compound	case	theory	remark	size of the largest atomic moment that opposes the main one (in its PAW sphere) [μB]	size of the largest atomic moment (in its PAW sphere) [μB]
one NH3 molecule on free-standing graphene with a six-atom hole (one ring)	dissociated and chemisorbed	HSE06-D3(BJ) on r2SCAN+rVV10 geometries	one such state, which may not be the lowest	0.55	0.55